Within r²SCAN, a (113)-oriented surface of ScW3B4 (Amm2, no. 38) is found to have a surface energy of 3.06 J/m².
A (211)-oriented surface of Rb2PbTe2 (Ibam, no. 72) was studied in r²SCAN, where its surface energy equals 0.15 J/m².
A (031)-oriented surface of Sm4RhSn4 (Pnma, no. 62) was studied in r²SCAN (remark: perhaps lowered by a distortion), where its surface energy equals 0.95 J/m².
Within r²SCAN, a (001)-oriented surface of B-Nb2O5 is found to have a surface energy of 0.86 J/m².
Within r²SCAN, a (10-11)-oriented surface of K7LiPb8O12 (R3, no. 146) is found to have a surface energy of 0.35 J/m².
Within r²SCAN, a (112)-oriented surface of Ba24Sb7H(BO3)8 (Cm, no. 8) (remark: may be polar) is found to have a surface energy of 0.66 J/m².
Within r²SCAN+rVV10, a (112)-oriented surface of C (Immm, no. 71) is found to have a surface energy of 0.12 J/m². Experiment gives C (graphite, P63/mmc) a mean surface energy of 0.11 J/m² (powder).
Within GGA-PBEsol, a (201)-oriented surface of PtGe3O8 (C2/m, no. 12) is found to have a surface energy of 1.29 J/m².
Within r²SCAN, a (110)-oriented surface of K2TaNbO6 (P4/mmm, no. 123) is found to have a surface energy of 1.21 J/m².
A (100)-oriented surface of Ca2NbO4 (Pbca, no. 61) was studied in r²SCAN, where its surface energy equals 1.06 J/m².
The (10-10) surface of Na6BiS2 (P-3m1) was studied in r²SCAN+rVV10, where its surface energy equals 0.35 J/m².
The (010) surface of LaPrNi8Ru2 (C222) was studied in r²SCAN, where its surface energy equals 1.82 J/m².